Computed values

* BaBiSbB2O7 (space group R3): PBEsol calculated energy gap 2.36 eV